Computed values

MEAM (force field) run on PtNi (space group P-6m2, no. 187), under uniaxial strain of +3.6% in the [0001] direction, other dimensions fixed finished: total energy per atom referenced to zero strain = 15.41 meV atom⁻¹, applied uniaxial stress (σ > 0 for tension) = 9.861 GPa